DFT results

B3LYP-D4/C-PCM run on the aqueous cleavage of the Si-N bond of Si(NH2)3-NHBH2 (a cluster model of SiBN) by HF2⁻, 3 further explicit waters, etchant at 1 mol/L, associative path (remark: this method missed its lab check; probably overstates the barrier, as another protonated group would leave first; ωB97M-V's Si-N barriers are far below those from measured etch rates) finished: rise in G at 25 °C evaluated between the same two points as the ωB97M-V barrier = 81.1 kJ/mol